At the r2SCAN shifted to the HSE06 gap level, rhombohedral Ge3S12Y4 (space group R3c) shows a direct absorption edge (α = 1 μm⁻¹) of 3.13 eV, a theoretical E_onset − Eg of 0.18 eV, a direct absorption edge (α = 10 μm⁻¹) of 3.61 eV, a direct absorption coefficient at 589 nm of 0.00 per μm and a theoretical maximum power conversion efficiency of a 0.5 μm thick solar cell from direct absorption of 3.2 %.
At the r2SCAN+U+rVV10 shifted to the HSE06 gap level, NiCoCl4 (space group P2/m) shows a direct absorption edge (α = 1 μm⁻¹) of 4.50 eV, a theoretical E_onset − Eg of 0.35 eV, a direct absorption edge (α = 10 μm⁻¹) of 4.70 eV, a direct absorption coefficient at 589 nm of 0.00 per μm and a theoretical maximum power conversion efficiency of a 0.5 μm thick solar cell from direct absorption of 0.0 %.
According to r2SCAN+U shifted to the HSE06 gap, monoclinic Ac2NiO6Sn (space group P21/c) has a direct absorption edge (α = 1 μm⁻¹) of 4.81 eV, a theoretical E_onset − Eg of 0.47 eV, a direct absorption edge (α = 10 μm⁻¹) of 5.33 eV, a direct absorption coefficient at 589 nm of 0.00 per μm and a theoretical maximum power conversion efficiency of a 0.5 μm thick solar cell from direct absorption of 0.0 %.
At the r2SCAN shifted to the HSE06 gap level, monoclinic strontium pyroniobate (Sr2Nb2O7) (space group C2/m) shows a direct absorption edge (α = 1 μm⁻¹) of 5.81 eV, a theoretical E_onset − Eg of 0.21 eV, a direct absorption edge (α = 10 μm⁻¹) of 5.86 eV, a direct absorption coefficient at 589 nm of 0.00 per μm and a theoretical maximum power conversion efficiency of a 0.5 μm thick solar cell from direct absorption of 0.0 %.
According to r2SCAN shifted to the HSE06 gap, Pb2B2O5 (space group P1) has a direct absorption edge (α = 1 μm⁻¹) of 4.05 eV, a theoretical E_onset − Eg of 0.29 eV, a direct absorption edge (α = 10 μm⁻¹) of 4.70 eV, a direct absorption coefficient at 589 nm of 0.00 per μm and a theoretical maximum power conversion efficiency of a 0.5 μm thick solar cell from direct absorption of 0.0 %.
According to r2SCAN+rVV10 shifted to the HSE06 gap, tetragonal BaS2Sr (space group P4/mmm) has a direct absorption edge (α = 1 μm⁻¹) of 3.33 eV, a theoretical E_onset − Eg of 0.11 eV, a direct absorption edge (α = 10 μm⁻¹) of 3.85 eV, a direct absorption coefficient at 589 nm of 0.00 per μm and a theoretical maximum power conversion efficiency of a 0.5 μm thick solar cell from direct absorption of 2.2 %.
At the r2SCAN shifted to the HSE06 gap level, Lu2TiO5 (space group Pnma) shows a direct absorption edge (α = 1 μm⁻¹) of 5.34 eV, a theoretical E_onset − Eg of 0.24 eV, a direct absorption edge (α = 10 μm⁻¹) of 5.51 eV, a direct absorption coefficient at 589 nm of 0.00 per μm and a theoretical maximum power conversion efficiency of a 0.5 μm thick solar cell from direct absorption of 0.0 %.
According to r2SCAN+rVV10 shifted to the HSE06 gap, monoclinic C5H13ClN2O2 (space group P21) has a direct absorption edge (α = 1 μm⁻¹) of 6.72 eV, a theoretical E_onset − Eg of 0.05 eV, a direct absorption edge (α = 10 μm⁻¹) of 7.51 eV, a direct absorption coefficient at 589 nm of 0.00 per μm and a theoretical maximum power conversion efficiency of a 0.5 μm thick solar cell from direct absorption of 0.0 %.
According to r2SCAN+rVV10 shifted to the HSE06 gap, monoclinic C11H7Cl2NS (space group P21) has a direct absorption edge (α = 1 μm⁻¹) of 4.40 eV, a theoretical E_onset − Eg of 0.11 eV, a direct absorption edge (α = 10 μm⁻¹) of 4.40 eV, a direct absorption coefficient at 589 nm of 0.00 per μm and a theoretical maximum power conversion efficiency of a 0.5 μm thick solar cell from direct absorption of 0.0 %.
At the r2SCAN+rVV10 shifted to the HSE06 gap level, triclinic C32H37BrO5 (space group P1) shows a direct absorption edge (α = 1 μm⁻¹) of 3.86 eV, a theoretical E_onset − Eg of 0.04 eV, a direct absorption edge (α = 10 μm⁻¹) of 4.46 eV, a direct absorption coefficient at 589 nm of 0.00 per μm and a theoretical maximum power conversion efficiency of a 0.5 μm thick solar cell from direct absorption of 0.1 %.
At the r2SCAN+rVV10 shifted to the HSE06 gap level, C10H8N6Se2Zn (space group Cmce) shows a direct absorption edge (α = 1 μm⁻¹) of 3.14 eV, a theoretical E_onset − Eg of 0.11 eV, a direct absorption edge (α = 10 μm⁻¹) of 3.93 eV, a direct absorption coefficient at 589 nm of 0.00 per μm and a theoretical maximum power conversion efficiency of a 0.5 μm thick solar cell from direct absorption of 2.9 %.
At the r2SCAN shifted to the HSE06 gap level, monoclinic K2LiO4Pa (space group P2/m) shows a direct absorption edge (α = 1 μm⁻¹) of 5.67 eV, a theoretical E_onset − Eg of 0.67 eV, a direct absorption edge (α = 10 μm⁻¹) of 6.32 eV, a direct absorption coefficient at 589 nm of 0.00 per μm and a theoretical maximum power conversion efficiency of a 0.5 μm thick solar cell from direct absorption of 0.0 %.